| Formula | Case | Functional | Remark | Result |
|---|---|---|---|---|
| non-crystalline Ga-Zn oxide of metal composition Ga:Zn = 1:5 | Zn atom (bonded to 3 O and 1 H; to 4 O without the defect; 1.67 Å from the defect) at an O vacancy holding one H (charge +1; as H on metal; the missing O was bonded to 4 Zn; nearest metals Zn at 1.9 Å, Zn at 2.0 Å, Zn at 2.0 Å, Zn at 2.4 Å and Zn at 3.1 Å) | LAK on r2SCAN geometries | such values missed their lab check; a learned potential made the glass | QCC C_Q for Zn-67 -18.0 MHz |
| non-crystalline In-Zn oxide of metal composition In:Zn = 1:1 | Zn atom (bonded to 4 O and 1 H; to 4 O without the defect; 2.09 Å from the defect) at an O vacancy with one H 2.3 Å away (charge -1; as H on metal; the missing O was bonded to 1 In and 3 Zn; the metals nearest to the vacant site are In at 1.5 Å, Zn at 1.7 Å, Zn at 1.9 Å, Zn at 2.4 Å and Zn at 3.4 Å) | r2SCAN | such values missed their lab check; a learned potential made the glass; it may ionize in a larger cell; metals trap two of the electrons, and in HSE06 such forms are almost never as stable as charge +1 | QCC C_Q for Zn-67 17.4 MHz; quadrupole asymmetry parameter η 0.79 |
| non-crystalline In-Zn oxide of metal composition In:Zn = 1:3 | Zn atom (with a share of the trapped electrons; neighbours O at 1.95 and 1.96 Å; nearest metal In at 2.72 Å; 1.53 Å from the defect) at an O vacancy with one H 3.5 Å away (charge -1; as H on metal; the missing O was bonded to 1 In and 3 Zn; the metals nearest to the vacant site are Zn at 1.5 Å, Zn at 2.0 Å, Zn at 2.1 Å, In at 2.1 Å and In at 3.5 Å) | LAK on r2SCAN geometries | such values missed their lab check; a learned potential made the glass; it may ionize in a larger cell; metals trap two of the electrons, and in HSE06 such forms are almost never as stable as charge +1 | QCC C_Q for Zn-67 42.4 MHz; quadrupole asymmetry parameter η 0.26 |
| amorphous Ga-Zn oxide (Ga:Zn = 5:1) | Zn atom (bonded to 4 O at 1.95 to 2.10 Å), defect-free, quenched sample 7 | r2SCAN with semicore states | such values missed their lab check; a learned potential made the glass; the sign means little, as η is near 1 | QCC C_Q for Zn-67 -18.3 MHz |
| a-In–Ga–Zn–O with cation ratio In:Ga:Zn = 1:3:6 | Zn atom (neighbours O at 1.90, 1.91, 1.92 and 2.33 Å; nearest metal Zn at 2.76 Å; 2.14 Å from the defect) at an O vacancy (charge +2; the missing O was bonded to 1 Ga and 3 Zn; nearest metals Zn at 2.0 Å, Zn at 2.1 Å, Zn at 2.1 Å, Ga at 2.5 Å and Zn at 3.2 Å) | LAK on r2SCAN geometries | such values missed their lab check; a learned potential made the glass | QCC C_Q for Zn-67 37.6 MHz; quadrupole asymmetry parameter η 0.21 |
| a-In–Ga–Zn–O with cation ratio In:Ga:Zn = 1:2:1 | Zn atom (with a share of the trapped electrons; neighbours O at 1.94, 2.09 and 2.33 Å; nearest metal Ga at 2.49 Å; 1.63 Å from the defect) at an O vacancy (charge 0; the missing O was bonded to 2 Ga and 1 Zn; nearest metals Zn at 1.6 Å, Ga at 1.7 Å, Ga at 2.3 Å, Ga at 2.8 Å and Zn at 3.7 Å) | HSE06 on r2SCAN geometries | such values missed their lab check; a learned potential made the glass; the sign means little, as η is near 1 | QCC C_Q for Zn-67 -29.7 MHz; quadrupole asymmetry parameter η 0.89 |
| a-In–Ga–Zn–O with cation ratio In:Ga:Zn = 5:1:3 | Zn atom (bonded to 4 O; 2.81 Å from the defect) at an O vacancy (charge +2; the missing O was bonded to 2 In and 2 Zn; nearest metals In at 2.1 Å, Zn at 2.4 Å, In at 2.6 Å, Zn at 2.8 Å and Zn at 2.8 Å) | r2SCAN | such values missed their lab check; a learned potential made the glass; includes a lasting rearrangement of the glass | QCC C_Q for Zn-67 15.5 MHz; quadrupole asymmetry parameter η 0.07 |
| non-crystalline Ga-Zn oxide of metal composition Ga:Zn = 1:2 | Zn atom (bonded to 4 O at 1.95 to 1.98 Å), quenched, defect-free, sample ID 4 | r2SCAN with semicore states | such values missed their lab check; a learned potential made the glass; the sign means little, as η is near 1 | QCC C_Q for Zn-67 10.3 MHz |
| non-crystalline In-Zn oxide of metal composition In:Zn = 1:5 | Zn atom (bonded to 4 O at 1.96 to 2.03 Å), quenched, defect-free, sample ID 3 | LAK on r2SCAN geometries | such values missed their lab check; a learned potential made the glass | QCC C_Q for Zn-67 10.9 MHz |
| non-crystalline Ga-Zn oxide of metal composition Ga:Zn = 1:1 | Zn atom (bonded to 4 O and 1 H; to 5 O without the defect; 1.69 Å from the defect) at interstitial H (charge -1; as H on metal; nearest metals Zn at 1.7 Å, Zn at 1.7 Å, Ga at 3.1 Å, Ga at 3.2 Å and Ga at 3.4 Å) | r2SCAN | such values missed their lab check; a learned potential made the glass; usually not the lowest form at this charge | QCC C_Q for Zn-67 22.8 MHz; quadrupole asymmetry parameter η 0.44 |
| amorphous In-Zn oxide (In:Zn = 1:2) | Zn atom (bonded to 4 O; 2.63 Å from the defect) at an O vacancy holding two H (charge +2; as one H on metal and a hydroxyl; the missing O was bonded to 1 In and 3 Zn; nearest metals Zn at 1.9 Å, Zn at 2.0 Å, In at 2.2 Å, Zn at 2.2 Å and Zn at 2.8 Å) | r2SCAN | such values missed their lab check; a learned potential made the glass; the sign means little, as η is near 1 | QCC C_Q for Zn-67 -15.7 MHz; quadrupole asymmetry parameter η 0.92 |
| a-In–Ga–Zn–O with cation ratio In:Ga:Zn = 4:1:1 | Zn atom (bonded to 4 O; to 5 O without the defect; 3.96 Å from the defect) at an O vacancy (charge +2; the missing O was bonded to 2 In and 1 Ga; nearest metals In at 2.0 Å, Ga at 2.1 Å, In at 2.7 Å, Zn at 3.1 Å and Ga at 3.1 Å) | r2SCAN | such values missed their lab check; a learned potential made the glass; the sign means little, as η is near 1 | QCC C_Q for Zn-67 -15.1 MHz; quadrupole asymmetry parameter η 0.95 |
| a-In–Ga–Zn–O with cation ratio In:Ga:Zn = 1:1:4 | Zn atom (neighbours O at 1.92, 1.93, 1.99 and 2.11 Å; nearest metal Zn at 2.91 Å; 2.34 Å from the defect) at interstitial H (charge +1; as a hydroxyl; nearest metals Zn at 2.3 Å, Ga at 2.6 Å, Ga at 2.7 Å, In at 2.9 Å and Zn at 2.9 Å) | LAK on r2SCAN geometries | such values missed their lab check; a learned potential made the glass | QCC C_Q for Zn-67 24.4 MHz; quadrupole asymmetry parameter η 0.54 |
| a-In–Ga–Zn–O with cation ratio In:Ga:Zn = 1:1:2 | Zn atom (neighbours O at 1.93, 1.97 and 2.01 Å; H at 1.65 Å; nearest metal Zn at 2.77 Å; 1.65 Å from the defect) at interstitial H (charge -1; as H on metal; nearest metals Zn at 1.6 Å, Ga at 1.7 Å, Ga at 3.5 Å, In at 3.5 Å and In at 3.6 Å) | HSE06 on r2SCAN geometries | such values missed their lab check; a learned potential made the glass; usually not the lowest form at this charge | QCC C_Q for Zn-67 9.6 MHz; quadrupole asymmetry parameter η 0.47 |
| amorphous InGaZnO4 of low density (5.24 g/cm³) | Zn atom (bonded to 4 O; 3.55 Å from the defect) at an O vacancy with one H 2.6 Å away (charge -1; as H on metal; the missing O was bonded to 2 In and 2 Zn; the metals nearest to the vacant site are In at 1.6 Å, In at 2.0 Å, Zn at 2.2 Å, Zn at 2.3 Å and Ga at 3.4 Å) | HSE06 on r2SCAN geometries | such values missed their lab check; a learned potential made the glass; metals trap two of the electrons, and in HSE06 such forms are almost never as stable as charge +1 | QCC C_Q for Zn-67 -39.5 MHz |
| amorphous In-Ga-Zn oxide (In:Ga:Zn = 2:3:1) | Zn atom (bonded to 4 O; 3.94 Å from the defect) at an O vacancy holding one H (charge +1; as H on metal; the missing O was bonded to 3 In and 1 Ga; nearest metals In at 2.3 Å, In at 2.4 Å, Ga at 2.4 Å, In at 2.5 Å and Ga at 2.8 Å) | r2SCAN | such values missed their lab check; a learned potential made the glass | QCC C_Q for Zn-67 22.0 MHz; quadrupole asymmetry parameter η 0.50 |
| amorphous In-Ga-Zn oxide (In:Ga:Zn = 2:1:3) | Zn atom (bonded to 4 O; to 5 O without the defect; 2.40 Å from the defect) at an O vacancy (charge +2; the missing O was bonded to 1 In, 1 Ga and 2 Zn; nearest metals Zn at 2.2 Å, Ga at 2.3 Å, Zn at 2.4 Å, In at 2.6 Å and Zn at 3.4 Å) | HSE06 on r2SCAN geometries | such values missed their lab check; a learned potential made the glass | QCC C_Q for Zn-67 35.9 MHz |
| non-crystalline Ga-Zn oxide of metal composition Ga:Zn = 2:1 | Zn atom (bonded to 4 O; 3.39 Å from the defect) at an O vacancy holding two H (charge +2; as one H on metal and a hydroxyl; the missing O was bonded to 2 Ga and 1 Zn; nearest metals Zn at 1.7 Å, Ga at 1.8 Å, Ga at 3.1 Å, Ga at 3.3 Å and Ga at 3.3 Å) | LAK on r2SCAN geometries | such values missed their lab check; a learned potential made the glass; includes a lasting rearrangement of the glass | QCC C_Q for Zn-67 28.3 MHz |
| a-In–Ga–Zn–O with cation ratio In:Ga:Zn = 1:4:1 | Zn atom (bonded to 4 O at 1.88 to 2.11 Å), quenched, defect-free, sample ID 8 | LAK on r2SCAN geometries | such values missed their lab check; a learned potential made the glass; the sign means little, as η is near 1 | QCC C_Q for Zn-67 20.5 MHz |
| amorphous In-Ga-Zn oxide (In:Ga:Zn = 5:1:6) | Zn atom (bonded to 5 O; to 4 O without the defect; 2.44 Å from the defect) at interstitial H (charge -1; as a hydroxyl; nearest metals Zn at 2.3 Å, Zn at 2.4 Å, Zn at 2.5 Å, In at 2.5 Å and Zn at 2.8 Å) | HSE06 on r2SCAN geometries | such values missed their lab check; a learned potential made the glass; it may ionize in a larger cell; metals trap two of the electrons, and in HSE06 such forms are almost never as stable as charge +1 | QCC C_Q for Zn-67 -14.4 MHz |
| amorphous In-Zn oxide (In:Zn = 2:1) | Zn atom (bonded to 4 O; 2.64 Å from the defect) at two interstitial H from a split H2 (charge 0; as one H on metal and a hydroxyl; the metals nearest to either H are Zn at 1.6 Å, Zn at 2.4 Å, In at 2.5 Å, Zn at 2.6 Å and In at 2.7 Å) | LAK on r2SCAN geometries | such values missed their lab check; a learned potential made the glass | QCC C_Q for Zn-67 42.4 MHz |
| a-In–Ga–Zn–O with cation ratio In:Ga:Zn = 3:2:1 | Zn atom (bonded to 4 O and 1 H; to 5 O without the defect; 1.76 Å from the defect) at an O vacancy with one H 2.9 Å away (charge -1; as H on metal; the missing O was bonded to 1 In, 1 Ga and 2 Zn; the metals nearest to the vacant site are Ga at 1.7 Å, In at 1.9 Å, Zn at 2.2 Å, Zn at 2.3 Å and In at 3.6 Å) | LAK on r2SCAN geometries | such values missed their lab check; a learned potential made the glass; it may ionize in a larger cell; metals trap two of the electrons, and in HSE06 such forms are almost never as stable as charge +1 | QCC C_Q for Zn-67 12.8 MHz |
| a-In–Ga–Zn–O with cation ratio In:Ga:Zn = 3:1:1 | Zn atom (bonded to 4 O; 3.57 Å from the defect) at an O vacancy (charge +2; the missing O was bonded to 3 In; nearest metals In at 2.2 Å, In at 2.5 Å, In at 3.1 Å, Ga at 3.5 Å and In at 3.5 Å) | r2SCAN | such values missed their lab check; a learned potential made the glass | QCC C_Q for Zn-67 24.2 MHz; quadrupole asymmetry parameter η 0.54 |